Simulation summary

Task: estimate the r2SCAN result for Pb2Cd3SnSe6 (space group P3m1, No. 156).
Answer: unit cell dimension a 4.173 Å, c 20.49 Å, theoretical density 7.225 g/cm3 and ⟨dNN⟩ 2.937 Å

Q: What does SCAN+rVV10 give for Pb3SnO (space group Pm-3m)?
A: The cell volume per atom is 25.2 Å³ per atom.

Q: What does WC give for Rb2TiWN4 (space group I-4)?
A: The heat of formation is -1.14 eV per atom.

Q: What does PBEsol+DMFT give for Sc5CoGa4 (space group P4/mmm, No. 123) (-3% equibiaxial strain in (001))?
A: The computed band gap Eg is 0.00 eV.

Q: What does LDA+U give for KRbU2O6 (space group Fm-3m, No. 225) (uniaxial strain ε = +3% along [111])?
A: The computed band gap Eg is 2.82 eV.

Q: What does PBEsol give for Al2In2NPAs2 (space group Aem2, No. 39)?
A: The cell volume per atom is 21.1 Å³ per atom.

Q: What does LAK give for Mn2NiGa3 (space group P4/mmm, No. 123)?
A: The magnetization M is 0.89 μB/atom.

Q: What does HSE06 give for RuGaH6 (space group R-3, No. 148) (remark: doubtful: it relaxed to a cell whose proportions differ from the given one's by over 8%)?
A: The stiffness matrix element C44 is 27.27 GPa, the max. atomic spin moment ms is 0.609 μB, the Poisson's ratio νH in the Hill approximation is 0.155, the aggregate compressional wave velocity VP is 4.114 km s⁻¹, the aggregate shear-wave velocity VS is 2.628 km s⁻¹ and the Debye temperature from elastic wave velocities is 424.8 K.

Q: What does HSE06 give for Ru2NiCuAl6 (space group Amm2)?
A: The density of states N(E) averaged over approximately EF ± 0.2 eV is 0.292 states/eV per atom.

Q: What does PBEsol give for Cs3RbOI2 (space group Immm, No. 71) (remark: doubtful)?
A: The directionally averaged hole effective mass (harmonic mean) is 0.981 m0.

Task: estimate the PBEsol result for Fe4CoSi2 (space group R-3m, No. 166).
Answer: cell volume per atom 10.6 Å³ per atom

Task: estimate the PET-OMAD-S (machine-learned potential) result for Sr4Au3Sb (space group I4/mmm, No. 139) (+1% equibiaxial strain in (001)).
Answer: cell volume per atom 28.2 Å³ per atom

Task: estimate the PET-OMAD-S (machine-learned potential) result for Cu5Zn4Al (space group P4/mmm).
Answer: cell volume per atom 12.4 Å³ per atom

Q: What does PBEsol give for Fe3Co2Pt6Ni (space group Amm2, No. 38) (at 4.5 gigapascals)?
A: The unit cell dimension a is 2.663 Å, the lattice parameter b is 5.338 Å, the c is 21.83 Å, the theoretical density is 16.20 g/cm3, the ⟨dNN⟩ is 2.608 Å and the shortest Ni–neighbor distance in the first coordination shell is 2.612 Å.

Q: What does r2SCAN give for AuSnSb (space group F-43m, No. 216)?
A: The heat of formation is 0.03 eV per atom.

Q: What does PBEsol give for Y2PdMn3Sn4 (space group P-4m2, No. 115)?
A: The density of states N(E) averaged over approximately EF ± 0.2 eV is 0.921 states/eV per atom, the spin polarization near the Fermi level is -50.18 %, the Voigt–Reuss–Hill shear modulus is 16.77 GPa, the modulus of elasticity (Hill average) is 46.98 GPa, the stiffness matrix element C11 is 100.6 GPa and the stiffness matrix element C12 is 57.66 GPa.